{"formula": "gaseous MnCp(CO)(NH3)", "case": "name: ammine(carbonyl)(cyclopentadienyl)manganese", "xc": "PBE0-D3(BJ)//ωB97X-D3(BJ)", "remark": "the singlet is spin-contaminated, so the true gap is probably about twice this; a ground state's spin is unsure", "E(singlet) − E(triplet) [eV]": 0.35}
{"formula": "gaseous MnCp(CO)(NCMe)", "case": "name: (acetonitrile)(carbonyl)(cyclopentadienyl)manganese", "xc": "r2SCAN-D4//ωB97X-D3(BJ)", "remark": "the singlet is spin-contaminated, so the true gap is probably about twice this; a ground state's spin is unsure", "E(singlet) − E(triplet) [eV]": 0.22}